r2SCAN predicts that an In atom (bonded to 6 O; 3.82 Å from the defect) at an O vacancy holding two H (charge +2; as one H on metal and a hydroxyl; the missing O was bonded to 2 In and 2 Ga; nearest metals Ga at 1.8 Å, Ga at 1.9 Å, In at 2.7 Å, In at 3.2 Å and Ga at 3.5 Å) in amorphous In-Ga oxide (In:Ga = 2:1) (remark: not checked against measurements; a learned potential made the glass; includes a lasting rearrangement of the glass; without the cell's charged background, about 0.2 eV higher per unit of positive charge; with the core hole its sign may differ) has an initial-state In 1s binding-energy shift (relative to its element's mean in the defect-free film) of 0.12 eV and an initial-state In 1s binding-energy shift (relative to the same atom without the defect) of 0.34 eV.
r2SCAN gives an In atom (bonded to 4 O; 3.82 Å from the defect) at an O vacancy with one H 2.7 Å away (charge -1; as H on metal; the missing O was bonded to 3 In and 1 Zn; the metals nearest to the vacant site are In at 1.5 Å, In at 2.1 Å, Zn at 2.2 Å, In at 2.4 Å and In at 3.7 Å) in a-In-Zn-O (cation ratio In:Zn = 2:1) (remark: not checked against measurements; a learned potential made the glass; it may ionize in a larger cell; metals trap two of the electrons, and in HSE06 such forms are almost never as stable as charge +1; without the cell's charged background, about 0.2 eV higher per unit of positive charge; with the core hole its sign may differ) an initial-state In 1s binding-energy shift (relative to its element's mean in the defect-free film) of 0.13 eV and an initial-state In 1s binding-energy shift (relative to the same atom without the defect) of -0.14 eV.
r2SCAN predicts that an In atom (bonded to 6 O; 2.78 Å from the defect) at interstitial H (charge +1; as a hydroxyl; nearest metals In at 2.5 Å, In at 2.6 Å, In at 2.7 Å, In at 2.8 Å and In at 3.2 Å) in amorphous In-Zn oxide (In:Zn = 5:1) (remark: not checked against measurements; a learned potential made the glass; without the cell's charged background, about 0.2 eV higher per unit of positive charge; with the core hole its sign may differ) has an initial-state In 1s binding-energy shift (relative to its element's mean in the defect-free film) of 0.18 eV and an initial-state In 1s binding-energy shift (relative to the same atom without the defect) of 0.11 eV.
r2SCAN gives an In atom (bonded to 5 O; to 6 O without the defect; 2.67 Å from the defect) at an O vacancy with one H 3.6 Å away (charge -1; as H on metal; the missing O was bonded to 2 In, 1 Ga and 1 Zn; the metals nearest to the vacant site are Zn at 1.8 Å, In at 1.8 Å, Zn at 2.5 Å, In at 2.7 Å and In at 3.5 Å) in amorphous indium gallium zinc oxide with an atomic ratio of In:Ga:Zn = 4:1:1 (remark: not checked against measurements; a learned potential made the glass; it may ionize in a larger cell; metals trap two of the electrons, and in HSE06 such forms are almost never as stable as charge +1; without the cell's charged background, about 0.2 eV higher per unit of positive charge; with the core hole its sign may differ) an initial-state In 1s binding-energy shift (relative to its element's mean in the defect-free film) of -0.01 eV and an initial-state In 1s binding-energy shift (relative to the same atom without the defect) of -0.15 eV.
r2SCAN gives an In atom (bonded to 5 O; to 6 O without the defect; 3.05 Å from the defect) at an O vacancy holding two H (charge 0; as two H on metals; the missing O was bonded to 2 In, 1 Ga and 1 Zn; nearest metals Zn at 1.7 Å, Ga at 2.0 Å, In at 2.8 Å, In at 2.8 Å and In at 3.2 Å) in amorphous indium gallium zinc oxide with an atomic ratio of In:Ga:Zn = 3:2:1 (remark: not checked against measurements; a learned potential made the glass; includes a lasting rearrangement of the glass; with the core hole its sign may differ) an initial-state In 1s binding-energy shift (relative to its element's mean in the defect-free film) of 0.59 eV and an initial-state In 1s binding-energy shift (relative to the same atom without the defect) of -0.01 eV.